Q: What does HSE03 give for V_Ba⁰ in Pt8Ba2As (Cm) (33-atom cell)?
A: The density of electronic states g(E) within roughly 0.4 eV on either side of the Fermi level is 0.435 states/eV per atom.

Task: estimate the SevenNet-0 (machine-learned potential) result for MnCuCs2I6 (I4/mmm).
Answer: mean atomic volume 42.7 Å^3/atom

Q: What does HSE06 give for GaPOS3 (P1)?
A: The calculated maximum gap around the Fermi energy is 4.178 eV and the calculated ε(lowest unoccupied) − ε(highest occupied) is 4.178 eV.

Task: estimate the HSE06+D3(BJ) result for ordered In0.5Ga0.5S0.5Te0.5 (P-6m2).
Answer: calculated ε(lowest unoccupied) − ε(highest occupied) 0.135 eV

Q: What does r²SCAN give for the (10-10) face of ZnCu2AuY4 (R-3m) (5.7 Å film)?
A: The surface energy γ is 1.21 J/m^2.

Q: What does r²SCAN give for Al2PbS4 (P4/nbm)?
A: The electron effective mass m* is 0.55 m_e.

Task: estimate the PBEsol result for V_Ge⁰ (site 4 of 5) in ordered GeSe0.4Te0.6 (Cm) (30-atom cell).
Answer: calculated maximum gap around the Fermi energy 0.530 eV and calculated ε(lowest unoccupied) − ε(highest occupied) 0.000 eV

Q: What does HSE06 give for ordered Ca3Sn0.5Ge0.5O (Pmma)?
A: The a-axis lattice constant is 6.761 Å, the cell length b is 4.779 Å, the c-axis lattice parameter is 13.51 Å, the mass density is 3.530 g/cm3, the average nearest-neighbor distance is 2.576 Å and the average distance from Ge to its 12 nearest neighbors is 3.358 Å.